{"formula": "tetragonal RhCu2Au", "sg": "P4/mmm, no. 123", "xc": "r2SCAN", "states at the Fermi level [per eV per atom]": 0.77}